Compound, Space group, Case, Functional, Remark, ⁶⁹Ga isotropic hyperfine coupling [MHz], ⁶⁹Ga anisotropic hyperfine parameter b (A∥ = a + 2b) [MHz]
wurtzite GaN, P63mc, "N on Ga's site, charge +1, spin 1/2, about C3v symmetry, nucleus: Ga with 4 N at 1.93 to 1.94 Å, 4.9 Å from the atom with the most spin", HSE06, "rough, as it's sensitive to the k-mesh; the isotropic part lacks core polarization", 6.62, 0.66